First-principles data

1. InGaPSb (P3m1), at 6 GPa: PBEsol+SOC calculated band gap 0.00 eV